r2SCAN+rVV10 gives Sc2GeS5 (Imm2, #44) a formation energy of -1.5 eV/atom.
r2SCAN+rVV10 predicts that ScC3N5 (P-6, #174) has a calculated band gap of 1.5 eV.